Task: estimate the PBEsol + transition-state theory with r2SCAN vibrations result for the molybdenum vacancy on the molybdenum/silicon-terminated (103) face of MoSi2 in the C11b structure (unreconstructed) (remark: the same calculation in r2SCAN missed its lab check on pure metals' adatoms; uses lower magnetic states in which it wasn't relaxed; this ideal face wouldn't be stable in equilibrium).
Answer: base-10 logarithm of the defect diffusion coefficient (cm²/s) parallel to [010] at 300 °C -24.0